Computed values

Formula & Symmetry & Functional & Volume [Å³/atom] \\
\hline
RbY$_{2}$AgSe$_{4}$ & Cmcm, orthorhombic & r²SCAN+rVV10 & 27 \\